sX-LDA predicts that a (001)-oriented surface of Li2O (lithium oxide) (space group #136) (film 10.7 angstroms in thickness) has a calculated min. direct gap of 4.134 eV.
SevenNet-0 (machine-learned potential) predicts that the CuNiCo2(11-20) surface (space group #160) (film 3.7 angstroms in thickness) has a surface energy σ of 2.17 J m⁻².
DFT-HSE06 gives MnAl (manganese aluminum) (space group #221) a N(E) within ~0.4 eV of E_F of 0.322 states/eV per atom, a spin polarisation in the vicinity of the Fermi level of -46.74 % and a maximum site-projected spin moment of 3.732 μ_B. In experiments on MnAl (τ, P4/mmm), the ordered moment is 1.94 μB (for Mn).
DFT-r2SCAN gives the (11-20) surface of La2LuScO6 (space group P3m1) (7.4 Å film) an IP of 4.30 eV.
DFT-PBEsol gives a Mn atom occupying a Ni lattice site in NiFeCoO4 (space group #74) (site fraction 1/4) (remark: doubtful) a N(E) within ~0.4 eV of E_F of 0.493 states/eV per atom, a spin polarisation in the vicinity of the Fermi level of -60.27 %, a net spin magnetization integrated over the cell of 18.98 μ_B and a maximum site-projected spin moment of 3.285 μ_B.
DFT-HSE06 predicts that the Zn2SnSb2(100) surface (space group #108) (film 8.3 angstroms in thickness) (remark: doubtful: it includes the strain energy of another functional's geometry) has a surface energy σ of 0.33 J m⁻².
DFT-r2SCAN gives a neutral interstitial O atom in GaInF6 (space group #163) (48-site supercell) a maximum host-atom displacement of 1.176 angstrom.
DFT-r2SCAN gives a neutral Cu vacancy (site 2 of 2) in Al2CuY (space group #12) (36-site supercell) a N(E) within ~0.4 eV of E_F of 0.512 states/eV per atom.